HCHO(ads) → HCO(ads) + H(ads) on Ru(0001) at a Cl precoverage of 5.9 nm⁻², 1.02 nm² cell
functional: r2SCAN+rVV10//rev-vdW-DF2
remark: the same calculation in rev-vdW-DF2 missed its lab check on clean surfaces' barriers
activation barrier from the adsorbed reactant: 0.11 eV
reverse activation barrier from the separately adsorbed products: 0.76 eV
energy of the transition state less that on the clean surface, both relative to the gas: 0.63 eV